{"compound": "CO2", "space_group": "P4_2/mnm, no. 136", "system": "at p = 0.5 GPa", "method": "DD-r2SCANH", "computed bandgap energy [eV]": 11.84}
{"compound": "SiH4", "space_group": "I-43m", "system": "-2.4% biaxial strain in the (111) plane", "method": "optPBE-vdW", "computed bandgap energy [eV]": 6.84}
{"compound": "NbWMo", "space_group": "P3m1, no. 156", "system": "at p = 16 GPa", "method": "r²SCAN", "computed bandgap energy [eV]": 0.00}
{"compound": "body-centered tetragonal NbO2", "space_group": "I4_1/a, no. 88", "measured": "band gap = 0.88 eV", "method": "HSE06", "computed bandgap energy [eV]": 1.46}
{"compound": "Y2SnTe4", "space_group": "Cm, no. 8", "system": "at p = 2 GPa", "method": "revM06", "computed bandgap energy [eV]": 2.21}
{"compound": "SiO2", "space_group": "P1, no. 1", "system": "uniaxial [100] strain of +1%", "measured": "unstrained SiO2 (phase not stated): band gap = 9.0 eV (300 K)", "method": "HSE06", "computed bandgap energy [eV]": 7.55}
{"compound": "HfTiS3Se", "space_group": "Cm, no. 8", "system": "strained +5.4% in shear between [001] and [010]", "method": "MS-PBEl", "computed bandgap energy [eV]": 0.34}
{"compound": "FeRh2S4", "space_group": "P-1, no. 2", "method": "HSE06", "computed bandgap energy [eV]": 0.00}
{"compound": "O1-NiO2", "space_group": "P-3m1, no. 164", "system": "C2/m symmetry prior to optimization", "method": "r2SCAN+rVV10", "computed bandgap energy [eV]": 1.15}
{"compound": "Ti3MoCo2Si2Ge", "space_group": "Ima2, no. 46", "method": "HSE12", "computed bandgap energy [eV]": 0.00}
{"compound": "LaNiAs2", "space_group": "P4/nmm, no. 129", "system": "(001) in-plane biaxial strain of -1%", "method": "HSE06", "computed bandgap energy [eV]": 0.00}
{"compound": "Sr2IrRhZn4", "space_group": "Amm2, no. 38", "system": "strained +1.12% in shear between [001] and [100]", "method": "LDA", "computed bandgap energy [eV]": 0.00}
{"compound": "Mo3Mg", "space_group": "Pm-3n, no. 223", "method": "HSE06", "computed bandgap energy [eV]": 0.00}
{"compound": "ScIn2AlN4", "space_group": "P4/mmm, no. 123", "method": "HSE06", "computed bandgap energy [eV]": 1.79}
{"compound": "Ni3Ag2CuSn2", "space_group": "Pm, no. 6", "method": "HSEsol", "computed bandgap energy [eV]": 0.00}
{"compound": "AlNbF8", "space_group": "Amm2, no. 38", "method": "GW (G₀W₀@PBEsol)", "computed bandgap energy [eV]": 9.66}
{"compound": "Ti3MoSe8", "space_group": "P-3m1, no. 164", "method": "HSE06", "computed bandgap energy [eV]": 0.00}
{"compound": "Y2ScAlO6", "space_group": "R-3, no. 148", "system": "uniaxial [0001] strain of -1.6%", "method": "PBE0", "computed bandgap energy [eV]": 6.78}
{"compound": "RbYIn2Br6", "space_group": "R3, no. 146", "system": "(10-10) in-plane biaxial strain of -0.8%", "method": "HSE06", "computed bandgap energy [eV]": 4.11}
{"compound": "BaCu2As2", "space_group": "P4/nmm, no. 129", "method": "r²SCAN", "computed bandgap energy [eV]": 0.00}
{"compound": "Ir2BiAsS2", "space_group": "P2_1, no. 4", "method": "DD-RSH-CAM", "computed bandgap energy [eV]": 1.49}
{"compound": "Co3Sn2Pd2Ni", "space_group": "P-4m2, no. 115", "method": "r²SCAN", "computed bandgap energy [eV]": 0.00}
{"compound": "Sr6IrO", "space_group": "P-31m, no. 162", "system": "uniaxial [0001] strain of -0.8%", "method": "HISS", "computed bandgap energy [eV]": 0.00}
{"compound": "Na3TaF8", "space_group": "C2/c, no. 15", "method": "B1WC", "computed bandgap energy [eV]": 6.79}
{"compound": "Bi2Te3-type In2Te3", "system": "at p = 0.5 GPa", "measured": "In2Te3 (α, F-43m) at ambient pressure: band gap = 1.2 eV (0 K)", "method": "HSE06+D3(BJ)", "computed bandgap energy [eV]": 0.00}
{"compound": "CuNCO", "space_group": "P2_1/m, no. 11", "system": "under biaxial strain of +1.5% in the (001) plane, other dimensions fixed", "method": "GLLB-SC", "computed bandgap energy [eV]": 5.33}
{"compound": "Mg3SnSi2O8", "space_group": "C2/m, no. 12", "method": "LDA", "computed bandgap energy [eV]": 2.26}
{"compound": "BiSb3Se6", "space_group": "C2/c", "method": "r²SCAN", "computed bandgap energy [eV]": 0.00}
{"compound": "GeS2", "space_group": "P4_2/nmc, no. 137", "system": "at p = 2 GPa", "measured": "GeS2 (amorphous) at ambient pressure: optical gap = 3.07 eV (298 K, Tauc gap)", "method": "mTASK", "computed bandgap energy [eV]": 2.69}
{"compound": "BaBiCuS3", "space_group": "Cmcm, no. 63", "method": "HSE06", "computed bandgap energy [eV]": 2.34}
{"compound": "PbCd2SeTe2", "space_group": "Cm", "method": "r2SCANh", "computed bandgap energy [eV]": 2.03}
{"compound": "KYIn2Cl6", "space_group": "R3, no. 146", "system": "strained +3% in shear between [1-100] and [0001]", "method": "DD-RSH-CAM", "computed bandgap energy [eV]": 5.82}